Calculated properties

[SOGGA] BaSrPt2Al3 [Cm] (remark: doubtful: it includes the strain energy of another functional's geometry): energy of formation = -0.71 eV per atom
[DFT-HSE06] Ge-III: onset of strong absorption (10 per μm) = 1.621 eV, reflectance at 589 nm = 55.55 %, refractive index at 589 nm = 6.274, extinction coefficient at 589 nm = 1.886, refractive index at 193 nm = 0.993, extinction coefficient at 193 nm = 2.699 [expt.: Ge (amorphous): refractive index = 4 (long-wavelength limit)]
[BEEF-vdW] ZrVNi2Ge4 [P4mm, no. 99]: energy of formation = -0.35 eV per atom
[DFT-HSE06] Ta3Ti3WIr5 [Cmm2, no. 35]: volume = 15.4 Å³ per atom